Calculated properties

With r²SCAN, we obtain for orthorhombic Mn2 O5 Y1 [Pbam] a volumetric mass density of 5.33 g/cc, an energy relative to competing phases of -58 meV/atom and a cohesive energy per atom of 5.83 eV/atom.

With r²SCAN, we obtain for a (1 1 4) slab of tetragonal Hf2 Pt3 [I4/mmm] a work function of 4.0 eV.

Calculations on KSbS2 [C2/c] with an independent-particle absorption spectrum (r2SCAN, shifted to HSE06's gap) yield a calculated energy of the absorption threshold above the fundamental gap of 0.21 eV, a Δn(589 nm) of 0.698 and a n(589 nm) of 2.74.

With anisotropic Eliashberg theory in r2SCAN, we obtain for hexagonal In1 S1 Sc2 [P63/mmc] (spin-orbit: if heavy) an anisotropic Migdal–Eliashberg critical temperature T_c (r²SCAN, SOC-corrected where applicable) of 0.2 K.

Calculations on hexagonal Hf2 In1 N1 [P63/mmc] with r²SCAN yield a K_0 of 156 GPa.

Calculations on Zn2SiS4 [I-4] (temperature: 300) with r²SCAN yield a c-axis lattice thermal conductivity at 300 K from the Boltzmann transport equation with r2SCAN of 10.59 W/m-K.

Calculations on wurtzite-stannite Cu2CdGeS4 with HSE06 yield a 300 K lattice thermal conductivity (LTC) along a from the Peierls–Boltzmann equation using HSE06 of 5.07 W/m-K, a κ_L along b at 300 K (BTE, HSE06) of 3.70 W/m-K, a c-axis lattice thermal conductivity at 300 K from the Boltzmann transport equation with HSE06 of 4.82 W/m-K, a Λ_50 at 300 K (phonon BTE, HSE06) of 139.3 nm, an isotopically pure mean κ_L at 300 K (HSE06, BTE) of 4.58 W/m-K and a relative weight of the four-phonon channel in the scattering of phonons that carry heat, from HSE06-based Boltzmann transport at 300 K of 15.6 %.

Calculations on rhombohedral As3 Sb4 [R-3m] with r2SCAN+rVV10 yield a K_0 of 42 GPa.